Task: estimate the r2SCAN + Boltzmann transport with a constant relaxation time result for AsLaRh (I4_1md) (after r2SCAN structural relaxation) (remark: this method missed its lab check on Hall coefficients for a constant mean free path; a component's sign depends on the scattering that is assumed).
Answer: ordinary Hall coefficient for B ∥ a and ωcτ ≪ 1 at 295 K (RH < 0 for electrons) 3.72 ×10⁻¹⁰ m³/C, low-field ordinary RH (295 K, H ∥ c) -0.837 ×10⁻¹⁰ m³/C and direction-averaged ordinary low-field Hall coefficient RH at 295 K (negative for electrons) 2.20 ×10⁻¹⁰ m³/C

Q: What does r2SCAN + Boltzmann transport with a constant mean free path give for HfSiW (Pnma) (geometry optimized at the r²SCAN level, axis convention b < a < c) (remark: this method missed its lab check; a component's sign depends on the scattering that is assumed; the bands' parts of the mean Hall coefficient nearly cancel, so unequal scattering could change even its sign)?
A: The ordinary Hall coefficient for B ∥ a and ωcτ ≪ 1 at 295 K (RH < 0 for electrons) is -0.502 ×10⁻¹⁰ m³/C, the ordinary Hall coefficient R0 at 295 K in a weak field parallel to b (negative for electron-like carriers) is -3.40 ×10⁻¹⁰ m³/C, the low-field ordinary RH (295 K, H ∥ c) is -0.609 ×10⁻¹⁰ m³/C and the direction-averaged ordinary low-field Hall coefficient RH at 295 K (negative for electrons) is -1.50 ×10⁻¹⁰ m³/C.

Task: estimate the r2SCAN + Boltzmann transport with a constant mean free path result for AuGa (Pnma) (geometry optimized at the r²SCAN level, axis convention b < a < c) (remark: this method missed its lab check; the bands' parts of the mean Hall coefficient nearly cancel, so unequal scattering could change even its sign; so anisotropic that a polycrystal's value can lie far from the mean).
Answer: ordinary Hall coefficient for B ∥ a and ωcτ ≪ 1 at 295 K (RH < 0 for electrons) 0.630 ×10⁻¹⁰ m³/C, ordinary Hall coefficient R0 at 295 K in a weak field parallel to b (negative for electron-like carriers) -0.909 ×10⁻¹⁰ m³/C, low-field ordinary RH (295 K, H ∥ c) -0.311 ×10⁻¹⁰ m³/C and direction-averaged ordinary low-field Hall coefficient RH at 295 K (negative for electrons) -0.197 ×10⁻¹⁰ m³/C

Q: What does LAK + Boltzmann transport with a constant relaxation time give for CPbTi2 MAX phase (after r2SCAN structural relaxation) (remark: the same calculation in r2SCAN missed its lab check on Hall coefficients for a constant mean free path; so anisotropic that a polycrystal's value can lie far from the mean)?
A: The ordinary Hall coefficient for B ∥ a and ωcτ ≪ 1 at 295 K (RH < 0 for electrons) is -5.17 ×10⁻¹⁰ m³/C, the low-field ordinary RH (295 K, H ∥ c) is -1.95 ×10⁻¹⁰ m³/C and the direction-averaged ordinary low-field Hall coefficient RH at 295 K (negative for electrons) is -4.10 ×10⁻¹⁰ m³/C.

Q: What does r2SCAN + SOC + Boltzmann transport with a constant mean free path give for CaAu5 (F-43m) (r2SCAN structure) (remark: the same calculation in r2SCAN missed its lab check)?
A: The weak-field ordinary Hall coefficient at 295 K is -1.89 ×10⁻¹⁰ m³/C.

Task: estimate the r2SCAN + Boltzmann transport with a constant mean free path result for Al2LiRh (Fm-3m) (after r2SCAN structural relaxation) (remark: this method missed its lab check).
Answer: weak-field ordinary Hall coefficient at 295 K 0.588 ×10⁻¹⁰ m³/C

Q: What does HSE06 + Boltzmann transport with a constant relaxation time give for LiPtGa2 (Fm-3m) (r2SCAN structure) (remark: the same calculation in r2SCAN missed its lab check on Hall coefficients for a constant mean free path)?
A: The weak-field ordinary Hall coefficient at 295 K is 1.36 ×10⁻¹⁰ m³/C.

Task: estimate the PBEsol + Boltzmann transport with a constant relaxation time result for CaCdPb (P-62m) (after r2SCAN structural relaxation) (remark: the same calculation in r2SCAN missed its lab check on Hall coefficients for a constant mean free path; a component's sign depends on the scattering that is assumed).
Answer: ordinary Hall coefficient for B ∥ a and ωcτ ≪ 1 at 295 K (RH < 0 for electrons) -10.2 ×10⁻¹⁰ m³/C, low-field ordinary RH (295 K, H ∥ c) 1.94 ×10⁻¹⁰ m³/C and direction-averaged ordinary low-field Hall coefficient RH at 295 K (negative for electrons) -6.12 ×10⁻¹⁰ m³/C

Q: What does PBEsol + Boltzmann transport with a constant mean free path give for magnesium (Mg) (I4/mmm) (after r2SCAN structural relaxation) (remark: the same calculation in r2SCAN missed its lab check; in the main functional it relaxed into a higher symmetry; the lattice has imaginary phonons at 295 K in one or more functionals)?
A: The ordinary Hall coefficient for B ∥ a and ωcτ ≪ 1 at 295 K (RH < 0 for electrons) is -0.379 ×10⁻¹⁰ m³/C, the low-field ordinary RH (295 K, H ∥ c) is -0.382 ×10⁻¹⁰ m³/C and the direction-averaged ordinary low-field Hall coefficient RH at 295 K (negative for electrons) is -0.380 ×10⁻¹⁰ m³/C.

Q: What does HSE06 + Boltzmann transport with a constant mean free path give for TaRu (P4/mmm) (r2SCAN structure) (remark: the same calculation in r2SCAN missed its lab check; the lattice has imaginary phonons at 295 K in one or more functionals; the mean Hall coefficient's sign depends on the scattering that is assumed)?
A: The ordinary Hall coefficient for B ∥ a and ωcτ ≪ 1 at 295 K (RH < 0 for electrons) is -0.392 ×10⁻¹⁰ m³/C, the low-field ordinary RH (295 K, H ∥ c) is -1.27 ×10⁻¹⁰ m³/C and the direction-averaged ordinary low-field Hall coefficient RH at 295 K (negative for electrons) is -0.686 ×10⁻¹⁰ m³/C.

Q: What does RPBE + Boltzmann transport with electron-phonon scattering give for AgTi2 (I4/mmm) (remark: the same calculation in r2SCAN missed its lab check on Hall coefficients for a constant mean free path)?
A: The ordinary Hall coefficient for B ∥ a and ωcτ ≪ 1 at 295 K (RH < 0 for electrons) is 1.81 ×10⁻¹⁰ m³/C, the low-field ordinary RH (295 K, H ∥ c) is 2.28 ×10⁻¹⁰ m³/C, the direction-averaged ordinary low-field Hall coefficient RH at 295 K (negative for electrons) is 1.97 ×10⁻¹⁰ m³/C and the μ_Hall (295 K, e-ph scattering only, from direction-averaged quantities) is 7.5 cm² V⁻¹ s⁻¹.

Task: estimate the r2SCAN + SOC + Boltzmann transport with a constant mean free path result for Cu4NaSb2 (R-3m) (after r2SCAN structural relaxation) (remark: the same calculation in r2SCAN missed its lab check; the mean Hall coefficient's sign depends on the scattering that is assumed; so anisotropic that a polycrystal's value can lie far from the mean; numerically unsure, as it hardly conducts in one direction).
Answer: ordinary Hall coefficient for B ∥ a and ωcτ ≪ 1 at 295 K (RH < 0 for electrons) 17.4 ×10⁻¹⁰ m³/C, low-field ordinary RH (295 K, H ∥ c) 5.06 ×10⁻¹⁰ m³/C and direction-averaged ordinary low-field Hall coefficient RH at 295 K (negative for electrons) 13.3 ×10⁻¹⁰ m³/C